formula & space group & case & theory & remark & result \\
\hline
CoPtMn$_{2}$ & I-4m2, No. 119 & - & PBEsol & doubtful: it relaxed to a cell whose proportions differ from the given one's by over 8% & DOS within ~0.2 eV of E$_{F}$ 1.022 states/eV per atom; mean carrier speed at the Fermi energy 2.176 10⁵ m/s; spin polarization near the Fermi level -22.94 %; maximum site-projected spin moment 2.756 Bohr magnetons \\
ordered Ta$_{0.2}$Nb$_{0.8}$Ru & P2/m, No. 10 & +0.8% uniaxial strain along [001] & r2SCAN & - & DOS within ~0.2 eV of E$_{F}$ 0.618 states/eV per atom; σ (uniaxial, tension positive) 1.827 GPa \\
NbTiMoCo & P4mm, No. 99 & - & TASK & - & DOS within ~0.2 eV of E$_{F}$ 0.735 states/eV per atom; mean carrier speed at the Fermi energy 2.576 10⁵ m/s \\
FeIrPdGa & F-43m, No. 216 & - & PBEsol & - & DOS within ~0.2 eV of E$_{F}$ 0.935 states/eV per atom; mean carrier speed at the Fermi energy 2.517 10⁵ m/s; spin polarization near the Fermi level -66.98 %; maximum site-projected spin moment 3.033 Bohr magnetons \\